{"formula": "NaCuHfSeS₂", "sg": "Cmcm", "xc": "DFT-HSE06", "calculated direct band gap [eV]": 1.24, "calculated electronic band gap Eg with SOC included [eV]": 1.22}